DFT results

Within scalar-relativistic r2SCAN, an isolated In⁰–Ta⁰ atom pair (lowest electronic state found, relative to the separate atoms) (remark: not checked against measurements; lacks spin-orbit coupling, which matters here) is found to have an interaction energy (1.8 Å apart) of 9.187 eV, an interaction energy (2 Å apart) of 3.281 eV, an interaction energy (2.2 Å apart) of 0.202 eV, an interaction energy (2.4 Å apart) of -1.158 eV and an interaction energy (2.6 Å apart) of -1.731 eV. Within scalar-relativistic PBE0, an isolated Tc⁰–Sb⁰ atom pair (lowest electronic state found, relative to the separate atoms) (remark: not checked against measurements) is found to have an interaction energy (2.4 Å apart) of -2.169 eV.